{"formula": "α-cristobalite SiO2(101) with 4.9 Q³ silanols/nm²", "case": "surface O atom (bonded to Si, and to Si of the adsorbate; 0.3 Å below the adsorbate-free surface's top heavy atom) beside the adsorbed product of the step O-Si(nPr)Cl2* + H → O-Si(nPr)Cl* + HCl (earlier: Si(nPr)Cl3 binds at O-H and loses Cl as HCl), adsorbate coverage of 0.61 per nm²", "xc": "HSE06 ΔSCF on r²SCAN+rVV10 geometries", "remark": "its lab check passed, but had no case like this; the product may have lower forms", "O 1s core-level binding energy (CLBE, from the surface's pre-adsorption vacuum level, aligned to one measured peak) [eV]": 537.79, "O 1s binding energy shift relative to the substrate peak [eV]": -0.16}
{"formula": "HfO2 (amorphous, 6.7 surface OH per nm²)", "case": "O atom (bonded to H and C; donating an H bond to O) of intact adsorbed tBuCOOH, adsorbate coverage of 0.84 per nm²", "xc": "HSE06 ΔSCF on r²SCAN+rVV10 geometries", "remark": "its lab check passed, but had no case like this; one small patch, and a learned potential made the glass; at best metastable, as a reacted form is lower", "O 1s core-level binding energy (CLBE, from the surface's pre-adsorption vacuum level, aligned to one measured peak) [eV]": 538.12, "O 1s binding energy shift relative to the substrate peak [eV]": 3.77}